We ran HSE06 on a Si dangling bond (backed by two N and one O) with the Si replaced by As, near the Si4O5N2/Si(001) interface (distance from interface 1 into the amorphous Si4O5N2: 4.1 Å) (remark: one site in one model; not checked against measurements) and found that its passivation reaction energy (negative if exothermic) exchanging atoms with grey As and Si (Fermi level at mid-gap of Si) is 2.42 eV.

We ran HSE06 on a Si DB (3 N back-bonds) with As on the Si site, Si3N4 on polar GaN, near-interface (N-face (000-1) GaN/a-Si3N4 interface 2, 1.0 Å into the Si3N4) (remark: one site in one model; not checked against measurements) and found that its passivation reaction energy (negative if exothermic) exchanging atoms with grey As and Si (Fermi level at mid-gap of GaN) is 2.56 eV.